Calculated properties

According to PET-OMAD-S+D3(BJ) (machine-learned potential), ordered Sn0.25Ge0.75P (space group Pm, no. 6) has a ΔE vs. C2/m order of 5.487 meV/atom.

At the PET-MAD-S 1.6 (machine-learned potential) level, AlWO4 (space group P2_1/c, no. 14) shows a ΔE vs. C2/m order of 138.1 meV/atom.

According to r2SCAN+D4, Ba4Cu2Au (space group P1) (P1 order) (remark: doubtful: it includes the strain energy of another functional's geometry) has a ΔE vs. C2/m order of -3.805 meV/atom.

According to vdW-DF3-opt1, BiIn2Se (space group Fd-3m, no. 227) (remark: doubtful: it includes the strain energy of another functional's geometry) has a ΔE vs. C2/m order of 36.16 meV/atom.

According to PBEsol, ordered Sc0.4In0.2Ga0.4N (space group P-1, no. 2) (P-1 order with 44% unlike pairs) has a ΔE vs. C2/m order of -1.771 meV/atom.

According to vdW-DF2, ZrSeTe (space group C2, no. 5) (remark: doubtful: it includes the strain energy of another functional's geometry) has a ΔE vs. C2/m order of 7.324 meV/atom.

At the WC level, GaBiAg2Se4 (space group P1, no. 1) (Cm order) (remark: doubtful: it includes the strain energy of another functional's geometry) shows a ΔE vs. C2/m order of 17.84 meV/atom.

At the RPA@r2SCAN level, ZrICl (space group P1) (Cm order) shows a ΔE vs. C2/m order of 33.11 meV/atom.

According to rev-vdW-DF2, PtHfSe4 (space group P1, no. 1) has a ΔE vs. C2/m order of 33.26 meV/atom and an orientationally averaged effective hole mass (harmonic average) of 0.618 mₑ.

According to RPA@r2SCAN, CrVB2 (space group Pm, no. 6) has a ΔE vs. C2/m order of -6.663 meV/atom.

According to optB88-vdW, Nb2PtS6 (space group P1, no. 1) (remark: doubtful: it includes the strain energy of another functional's geometry) has a ΔE vs. C2/m order of 0.113 meV/atom.

At the r2SCAN level, Rb2BaZn2S4 (space group P1) shows a ΔE vs. C2/m order of 30.14 meV/atom.

According to r2SCAN, PbZrSr2O6 (space group Pmna, no. 53) has a ΔE vs. C2/m order of 3.781 meV/atom.

At the MACE-MPA-0 (machine-learned potential) level, Nb2VCr2N5 (space group P1, no. 1) (Cm order) shows a ΔE vs. C2/m order of -44.97 meV/atom.

According to SCAN, Mg2ZnCdO4 (space group P-1) (remark: doubtful: it includes the strain energy of another functional's geometry) has a ΔE vs. C2/m order of 3.578 meV/atom.

At the HSE06+D3 level, SnTeS4 (space group P-1) (P-1 order with 50% unlike pairs) shows a ΔE vs. C2/m order of -17.31 meV/atom.